Within rev-vdW-DF2, an ordered monolayer of the amine C8H19N (R-NH2 → RNH2*, R = octyl) on bare Pd(111) (5.09 molecules per nm², 1 per cell) (remark: r2SCAN+rVV10's magnetism here may be an artefact) is found to have a number of gauche bonds in the tails of 0 per cell, a mean number of bonds to the surface of 1 per molecule and a bond length from the molecule's N to the surface's Pd of 2.20 Å. An ordered monolayer of the carboxylic acid C19H38O2 (R-COOH → RCOO* + H*, R = octadecyl, H* on a surface anion) on bare AlN(10-10) (3.24 molecules per nm², 1 per cell) was studied in rev-vdW-DF2, where its number of gauche bonds in the tails equals 0 per cell, its mean number of bonds to the surface equals 2 per molecule and its mean bond length from the molecule's O to the surface's Al equals 1.89 Å. Within rev-vdW-DF2, an ordered monolayer of the phosphonic acid C8H19O3P (R-PO(OH)2 → RPO3* + H2, R = octyl) on (111) face of bare silver (packing density 4.63 molecules/nm², 1 per supercell) is found to have a number of gauche bonds in the tails of 0 per cell, a mean number of bonds to the surface of 7 per molecule and a mean bond length from the molecule's O to the surface's Ag of 2.40 Å. An ordered monolayer of the carboxylic acid C19H38O2 (R-COOH → RCOO* + H*, R = octadecyl, H* on a surface anion) on clean RuO$_2$(110) (packing density 2.55 molecules/nm², 1 per supercell) was studied in rev-vdW-DF2 (remark: r2SCAN+rVV10's magnetism here may be an artefact; without spin, though the layer may be magnetic), where its number of gauche bonds in the tails equals 0 per cell, its mean number of bonds to the surface equals 2 per molecule and its mean bond length from the molecule's O to the surface's Ru equals 2.09 Å. Within rev-vdW-DF2, an ordered monolayer of the phosphonic acid C6H6F9O3P (R-PO(OH)2 → RPO3H* + ½ H2, R = 1H,1H,2H,2H-perfluorohexyl) on (0001) face of bare cobalt (packing density 3.81 molecules/nm², 2 per supercell) is found to have a number of gauche bonds in the tails of 0 per cell, a mean number of bonds to the surface of 3 per molecule and a mean bond length from the molecule's O to the surface's Co of 2.13 Å. An ordered monolayer of the phosphonic acid C10H6F17O3P (R-PO(OH)2 → RPO3H* + H*, R = 1H,1H,2H,2H-perfluorodecyl, H* on a surface anion) on unpassivated (10-10) face of wurtzite ZnO (packing density 2.39 molecules/nm², 2 per supercell) was studied in rev-vdW-DF2, where its number of gauche bonds in the tails equals 1 per cell, its mean number of bonds to the surface equals 2 per molecule and its mean bond length from the molecule's O to the surface's Zn equals 1.96 Å. An ordered monolayer of the phosphonic acid C12H27O3P (R-PO(OH)2 → RPO3H* + ½ H2, R = dodecyl) on clean NiAl(110) (packing density 4.33 molecules/nm², 1 per supercell) was studied in rev-vdW-DF2, where its number of gauche bonds in the tails equals 0 per cell, its mean number of bonds to the surface equals 2 per molecule and its mean bond length from the molecule's O to the surface's Al equals 1.90 Å. Within rev-vdW-DF2, an ordered monolayer of the sulfonic acid C12H26O3S (R-SO3H → RSO3* + H*, R = dodecyl, H* on a surface anion) on clean MgO(100) (packing density 3.25 molecules/nm², 2 per supercell) is found to have a number of gauche bonds in the tails of 0 per cell, a mean number of bonds to the surface of 2 per molecule and a mean bond length from the molecule's O to the surface's Mg of 2.07 Å. Within rev-vdW-DF2, an ordered monolayer of the thiol C8H18S (R-SH → RS* + ½ H2, R = octyl) on clean TiC(100) (packing density 3.57 molecules/nm², 1 per supercell) is found to have a number of gauche bonds in the tails of 0 per cell, a mean number of bonds to the surface of 3 per molecule, a bond length from the molecule's S to the surface's C of 1.81 Å and a mean bond length from the molecule's S to the surface's Ti of 2.53 Å. An ordered monolayer of the alcohol C10H5F17O (R-OH → RO* + ½ H2, R = 1H,1H,2H,2H-perfluorodecyl) on (110) face of bare tungsten (packing density 2.83 molecules/nm², 1 per supercell) was studied in rev-vdW-DF2, where its number of gauche bonds in the tails equals 0 per cell, its mean number of bonds to the surface equals 3 per molecule and its mean bond length from the molecule's O to the surface's W equals 2.22 Å. Within rev-vdW-DF2, an ordered monolayer of the amine C12H27N (R-NH2 → RNH2*, R = dodecyl) on (111) face of bare rhodium (packing density 4.6 molecules/nm², 2 per supercell) is found to have a number of gauche bonds in the tails of 0 per cell, a mean number of bonds to the surface of 1 per molecule and a mean bond length from the molecule's N to the surface's Rh of 2.16 Å. Within rev-vdW-DF2, an ordered monolayer of the amine C4H11N (R-NH2 → RNH2*, R = butyl) on bare Au(111) (3.92 molecules per nm², 2 per cell) (remark: without the herringbone reconstruction; not every molecule is bonded to the surface) is found to have a number of gauche bonds in the tails of 0 per cell, a mean number of bonds to the surface of 0.5 per molecule and a bond length from the molecule's N to the surface's Au of 2.34 Å.